DFT results

At the HSE06 hybrid DFT level, the (110) surface of Ga4SbAs3 [P-43m] (ending in Ga2As2 over Ga2SbAs, from the bulk band edges) shows an electron affinity χ of 4.2 eV.